Formula	Space group	Method	V/N [Å^3/atom]
rhombohedral Sr2SbBr	R-3m	r2SCAN+rVV10	36.1